Simulation summary

With r2SCAN meta-GGA, we obtain for a free-standing 0.72 nm thick (100) film of Nb3Al (space group Pm-3n) (5 atomic layers, both faces Al/Nb-terminated, 300 K, current along the more conductive in-plane <100> axis) (remark: not checked against measurements; magnetic here, unlike the bulk, perhaps spuriously; functionals differ widely on its moments) a ballistic conductance per unit width of 5.71 G₀/nm, a specific ballistic conductance Gb/A of 0.619 ×10¹⁵ S/m², an area-normalized ballistic conductance relative to bulk of 0.642, a σ/σ_bulk (same constant τ) of 0.817 and a G↑/(G↑ + G↓) in the ballistic limit (↑ = majority spin) of 43 %.
With RPBE on rescaled r2SCAN geometries, we obtain for a freestanding 1.32 nm (100) film of N1 Ta1 (space group Fm-3m) (6-layer slab at 300 K, current in the [001] direction) (remark: not checked against measurements) a ballistic conductance per unit width of 16.7 G₀/nm, a specific ballistic conductance Gb/A of 0.970 ×10¹⁵ S/m², an area-normalized ballistic conductance relative to bulk of 0.668 and a σ/σ_bulk (same constant τ) of 0.527.
With RPBE on rescaled r2SCAN geometries, we obtain for a freestanding 0.42 nm (110) film of Al2 Pt1 (space group Fm-3m) (2-layer slab at 300 K, current in the [1-10] direction) (remark: not checked against measurements) a G_ball/W (ΔEF = -0.2 eV) of 4.70 G₀/nm, a G_ball/W (ΔEF = -0.1 eV) of 4.47 G₀/nm, a G_ball/W (ΔEF = +0.1 eV) of 5.44 G₀/nm and a G_ball/W (ΔEF = +0.2 eV) of 4.59 G₀/nm.
Calculations on a freestanding 2.43 nm (010) film of Hf1 Si2 (space group Cmcm) (16-atomic-layer slab, both surfaces Si-terminated, unrelaxed spacing of 2.10 Å to the subsurface Hf layer, T = 300 K, transport along [100]) with r2SCAN meta-GGA (remark: not checked against measurements) yield a ballistic conductance per unit width of 12.9 G₀/nm, a specific ballistic conductance Gb/A of 0.411 ×10¹⁵ S/m², an area-normalized ballistic conductance relative to bulk of 1.13 and a σ/σ_bulk (same constant τ) of 0.986.
With r2SCAN meta-GGA, we obtain for a freestanding 1.41 nm (112) film of Al3 Hf1 (space group I4/mmm) (D0₂₂ (tI8) phase, 6-atomic-layer film, temperature 300 K, current flowing along [1-10]) (remark: not checked against measurements) a G_ball/W (ΔEF = -0.2 eV) of 5.61 G₀/nm, a G_ball/W (ΔEF = -0.1 eV) of 5.99 G₀/nm, a G_ball/W (ΔEF = +0.1 eV) of 6.52 G₀/nm and a G_ball/W (ΔEF = +0.2 eV) of 5.92 G₀/nm.
Calculations on a freestanding 3.08 nm (111) film of Rh (space group Fm-3m) (14 layers of atoms, upper face decorated with ordered oxygen adatoms (8 nm⁻²), J ∥ [10-1], T = 300 K) with r2SCAN meta-GGA (remark: not checked against measurements) yield a G_ball/W (ΔEF = -0.2 eV) of 64.7 G₀/nm, a G_ball/W (ΔEF = -0.1 eV) of 63.8 G₀/nm, a G_ball/W (ΔEF = +0.1 eV) of 59.5 G₀/nm and a G_ball/W (ΔEF = +0.2 eV) of 59.1 G₀/nm.
Calculations on a freestanding 0.7 nm (110) film of Nb (space group Im-3m) (3 layers of atoms, upper face decorated with ordered oxygen adatoms (6.4 nm⁻²), J ∥ [1-1-1], T = 300 K) with PBEsol on rescaled r2SCAN geometries (remark: not checked against measurements) yield a ballistic conductance per unit width of 8.96 G₀/nm, a specific ballistic conductance Gb/A of 0.996 ×10¹⁵ S/m², an area-normalized ballistic conductance relative to bulk of 0.519, a σ/σ_bulk (same constant τ) of 0.281 and a ballistic conductance normalised by that of the bare film for the same transport direction of 0.653.
With RPBE on rescaled r2SCAN geometries, we obtain for a freestanding 1.24 nm (111) film of Si2 Ti1 (space group Fddd) (cell setting a shortest and c longest, 20 layers thick, Si termination top and bottom with the cut 0.28 Å above the next Si layer, ordered adsorbed N at 4.4 nm⁻² on the top side only, 300 K, current flowing along [10-1]) (remark: not checked against measurements) a G_ball/W (ΔEF = -0.2 eV) of 6.29 G₀/nm, a G_ball/W (ΔEF = -0.1 eV) of 6.30 G₀/nm, a G_ball/W (ΔEF = +0.1 eV) of 5.07 G₀/nm and a G_ball/W (ΔEF = +0.2 eV) of 4.64 G₀/nm.
With RPBE on rescaled r2SCAN geometries, we obtain for a freestanding 1.13 nm (100) film of Hf1 N1 (space group Fm-3m) (5-layer slab at 300 K, current in the [011] direction) (remark: not checked against measurements) a ballistic conductance per unit width of 13.8 G₀/nm, a specific ballistic conductance Gb/A of 0.939 ×10¹⁵ S/m², an area-normalized ballistic conductance relative to bulk of 0.830 and a σ/σ_bulk (same constant τ) of 0.707.
Calculations on a freestanding 0.66 nm (112) film of Nb1 P1 (space group I4_1md) ([11-1] transport at 300 K, asymmetrically terminated film of 6 atomic planes, Nb-terminated top side decorated with ordered F adatoms at an areal density of 3.4 nm⁻²) with PBEsol on rescaled r2SCAN geometries (remark: not checked against measurements; functionals differ widely on its moments) yield a ballistic conductance per unit width of 2.53 G₀/nm, a specific ballistic conductance Gb/A of 0.301 ×10¹⁵ S/m², an area-normalized ballistic conductance relative to bulk of 7.84, a σ/σ_bulk (same constant τ) of 4.45 and a ballistic conductance normalised by that of the bare film for the same transport direction of 0.743.
With PBEsol on rescaled r2SCAN geometries, we obtain for a freestanding 1.27 nm (101) film of Al3 Os2 (space group I4/mmm) (atomic layers: 21, termination: Al on both faces, as-cut spacing to next Al layer: 0.59 Å, temperature: 300 K, transport direction: [010]) (remark: not checked against measurements; functionals differ widely on its moments) a ballistic conductance per unit width of 9.58 G₀/nm, a specific ballistic conductance Gb/A of 0.583 ×10¹⁵ S/m², an area-normalized ballistic conductance relative to bulk of 1.05, a σ/σ_bulk (same constant τ) of 0.717 and a G↑/(G↑ + G↓) in the ballistic limit (↑ = majority spin) of 47 %.
With PBEsol + non-self-consistent spin-orbit coupling on rescaled r2SCAN geometries, we obtain for a freestanding 0.39 nm (001) film of N1 W2 (space group I4_1/amd) (6-atomic-layer film, top and bottom W-terminated, cut placed 0.14 Å above the next N layer, 300 K, current along whichever in-plane ⟨100⟩ axis conducts more) (remark: not checked against measurements) a G_ball/W (ΔEF = -0.2 eV) of 3.44 G₀/nm, a G_ball/W (ΔEF = -0.1 eV) of 3.39 G₀/nm, a G_ball/W (ΔEF = +0.1 eV) of 5.45 G₀/nm and a G_ball/W (ΔEF = +0.2 eV) of 5.81 G₀/nm.